Computed values

DFT-PBEsol run on Al (aluminium) (Fm3̄m), [112̄]-oriented open step edge on the (111) face, vicinal (132), 5.7 Å terraces, step height 1 ML, no reconstruction, Al site with CN = 10 for r_cut = 3.41 Å finished: outward relaxation perpendicular to the vicinal surface relative to the bulk-terminated position = 0.13 Å, mean bond strain with respect to the bulk crystal = 0.7 %